- ZB AlN containing 8.33% lithium and 16.7% silicon (cation basis), fully relaxed Al36Si8Li4N48 supercell, one special quasi-random structure: HSE06 on r2SCAN+rVV10 geometries (remark: this method missed its lab check) computed VBM–CBM gap (counting any defect levels) 2.0 eV
- (101) surface of α-cristobalite SiO2 with a single-silanol density of 4.9 nm⁻², C atom (in C4H11N2Sb; bonded to 3 H and N; C-N 1.47 Å; one of 2 alike) of the adsorbed product of the step O-Sb(NMe2)2* + H → O-Sb(NMe2)(NMeCH2)* + H2 (earlier: Sb(NMe2)3 binds at O-H and loses NMe2 as HNMe2), adsorbed at a surface density of 0.61 × 10¹⁴ per cm²: r2SCAN ΔSCF on r2SCAN+rVV10 geometries (remark: not checked against measurements; the product may have lower forms; less sure, as electrons probably drifted into a level that the hole pulls down) core-level C 1s binding-energy shift (relative to C bonded to 3 H and N in gaseous Sb(NMe2)3) 0.32 eV, final-state (screening) part of the C 1s shift (relative to C bonded to 3 H and N in gaseous Sb(NMe2)3) -0.60 eV
- 3C-silicon carbide, Mg replacing Si, 3C polytype, charge -1, spin 1/2, about C3v symmetry, nucleus: C with 3 Si at 1.86 Å and 1 Mg at 2.20 Å, with the most spin: DD-PBE0 on HSE06 geometries A_iso(¹³C) 42.7 MHz, axial component b of the carbon-13 hyperfine tensor (A∥ = a + 2b) 49.8 MHz, local spin population from Voronoi analysis 0.522 electrons
- Ge4SeS3 (P-1), interstitial Ni, an ordered alloy: r2SCAN+rVV10 (remark: this charge state isn't settled) Bader charge on Ni for defect charge state q = +2 0.47 e